DFT results

WC-type VN [P-6m2] by DFT (PBEsol) -> formation energy from the elements -1.41 eV atom⁻¹ [expt.: VN (B1, Fm-3m): formation enthalpy = -217.3 kJ/mol]
Sc2YSb3 [Immm] by DFT (PBE) -> average distance d_avg from Sc to the 6 nearest atoms 2.977 Å
maslovite (BiPtTe), (001) facet, 10.2 Å film by DFT (PBE) -> E_vac − EF 4.26 eV
HfSiC2 [P3m1] by SevenNet-0 (machine-learned potential) -> lowest optical-branch frequency at the BZ center (negative for an imaginary mode) 156.4 cm⁻¹
TaTiSi2(11-20) slab [R-3m], 7.2 Å film by DFT (PBE) -> E_vac − EF 4.52 eV
Zn2CdMg2O5 [Cm], neutral Cd-on-Zn antisite defect (Cd_Zn) (site 2 of 2), 30-atom cell by DFT (PBE) -> average outward displacement of the defect's nearest neighbors 0.183 Å, largest displacement magnitude among host-lattice atoms 0.197 Å
BiInCs2Br5Cl [I4mm] by PET-OMat-S (machine-learned potential) (remark: doubtful: the cell and its end members may not have kept one structure) -> alloy formation enthalpy from the Fm-3m parent compounds Cs2InBiCl6 and Cs2InBiBr6 0.547 meV/atom
orthorhombic NiGe [Pnma], (010) surface, 7.0 Å film by DFT-LDA -> DOS within ~0.4 eV of EF 0.501 states/eV per atom